Computed values

- BaGeTeO6 [No. 188], at 300 kelvin: DFT-r2SCAN frequency below which heat is carried in 100 nm grains (50%) 86 cm-1, frequency below which heat is carried in 100 nm grains (90%) 297 cm-1
- beryllium telluride [No. 216]: DFT-r2SCAN highest phonon frequency 537 cm-1, highest longitudinal phonon frequency at gamma 496 cm-1, mean phonon frequency 280 cm-1, Debye temperature of the mean phonon frequency 537 K, widest phonon gap 251 cm-1, zero point energy 52.0 meV/atom